Simulation summary

Sc2Pd3In [P-3m1] / r²SCAN / wavelength (dip in reflectance): 450 nm / reflectance (dip in reflectance): 30 %
Cu1 La2 Pd4 Sn3 [P$\bar{4}$m2, No. 115] / r²SCAN / wavelength (dip in reflectance): 400 nm / reflectance (dip in reflectance): 32 %